Computed values

Calculations on fluorite-type AuIn$_{2}$ with vdW-DF-cx yield a P-wave velocity of 3.02 km s⁻¹, a shear-wave speed of 1.41 km s⁻¹ and a characteristic Debye temperature Θ of 165 K. Experimentally, it has a Debye temperature of 187 K.
Calculations on Ca$_{3}$Fe$_{2}$Si$_{3}$O$_{12}$ garnet with PBE+D3 yield a single-crystal elastic constant C33 of 256 GPa, a single-crystal elastic constant C44 of 74.2 GPa and a single-crystal elastic constant C66 of 74.2 GPa. In experiments on Ca3Fe2Si3O12 (Ia-3d), the C44 is 85 GPa (andradite, garnet, single crystal, 298 K, 96 mol% andradite).
With BLYP, we obtain for CdCl2-type FeCl$_{2}$ (remark: it relaxed far from the starting structure) an a-axis lattice constant of 3.638 Å and a c-axis length of 31.166 Å. As measured, it has a = 3.593, c = 17.6 Å (CdCl2 type, 298 K).
With DFT (PBE), we obtain for LiV$_{3}$O$_{8}$ (No. 11) an a-axis lattice constant of 6.888 Å, a length of lattice vector b of 3.575 Å, a c-axis length of 11.893 Å and a β of 104.75 deg.
Calculations on BaHgSe2 (Pmc21) with rVV10 yield a ΔE$_{f}$ of -1.2 eV atom⁻¹.
With PBE0, we obtain for Ca$_{12}$Al$_{14}$O$_{33}$ (No. 82) (r2SCAN-optimized structure) a computed E$_{g}$^dir of 3.91 eV. Experimentally, Ca12Al14O33 (C12A7, I-43d) has a band gap of 7.0 eV.
With PET-OMat, Reuss's bound at 300 K, on a structure that the potential relaxed and DFT didn't, we obtain for zinc-blende ZnS (F-43m) an incompressibility of 67 GPa. Experimentally, it has a bulk modulus of 77.1 GPa (sphalerite, 298 K, adiabatic).
Calculations on barite (BaSO$_{4}$) with r2SCAN meta-GGA yield a single-crystal elastic constant C33 of 109 GPa, a single-crystal elastic constant C44 of 7.2 GPa and a single-crystal elastic constant C66 of 25.1 GPa.
Calculations on Ni with revPBE yield an a-axis lattice constant of 3.543 Å. In the lab, it shows a = 3.517 Å (fcc).
Calculations on H4B2O4 (P21/c) with HSE06 hybrid DFT yield a ΔE$_{f}$ of -1.4 eV atom⁻¹. As measured, H4B2O4 (phase not stated) has a formation enthalpy of -335.6 kcal/mol (single crystal, 298 K, reaction calorimetry).
Calculations on Pb$_{3}$Bi(PO$_{4}$)$_{3}$ (No. 9) with r²SCAN+rVV10 yield a ΔE$_{f}$ of -2.1 eV atom⁻¹.
With LAK, we obtain for sillenite-type Bi$_{12}$SiO$_{20}$ an a-axis lattice constant of 10.313 Å. As measured, it has a = 10.104 Å (cubic, 296 K).